Calculated properties

[r2SCAN] WNbCa2N5 [Cmc21]: enthalpy of formation = -1.12 eV per atom
[r2SCAN] Ca3Cu6P8O32 [P1]: enthalpy of formation = -1.93 eV per atom